DFT results

## shorted metal-ferroelectric-metal structure of Pca2_1 ZrO<sub>2</sub>(001) with Mo(110) as top and bottom electrodes, 8 cation planes thick, bcc Mo strained to fit the film, abrupt single-domain model, polarization counted from cubic fluorite, with 1/2 F added for each outermost cation at its top interface, polarized toward the top interface
r²SCAN+rVV10 results
remark: not checked against measurements
shift of the top interface's electron barrier from the stoichiometric interface's: 0.15 eV

## SiO2 on Si(001) (model 2), Si dangling bond (backed by three Si, a model of the Pb1 centre) with added H near the interface, 1.1 Å into the Si from interface 2
HSE results
remark: one site in one model
net spin moment (charge state 0): 0.00 μB

## an O vacancy near the interface of amorphous Al2O3 on SnO(001), 2.8 Å into the SnO from interface 2, at a site bonded to 4 Sn
HSE06+D3(BJ) results
remark: one site in one model
net spin moment (charge state +2): 0.00 μB
shortest distance across the vacancy, Sn-Sn (charge state +2): 3.86 Å

## amorphous In-Ga-Zn oxide (In:Ga:Zn = 10:1:1), In atom (bonded to 6 O; 3.70 Å from the defect) at an O vacancy with one H 2.5 Å away (charge -1; as H on metal; the missing O was bonded to 3 In and 1 Ga; the metals nearest to the vacant site are Ga at 1.6 Å, In at 2.1 Å, In at 2.2 Å, In at 2.4 Å and In at 3.6 Å)
HSE06 on r²SCAN geometries results
remark: such values missed their lab check, which had only other elements; a learned potential made the glass; the structure isn't a minimum in HSE06; metals trap two of the electrons, and in HSE06 such forms are almost never as stable as charge +1
quadrupole coupling C_Q of ¹¹⁵In: -231 MHz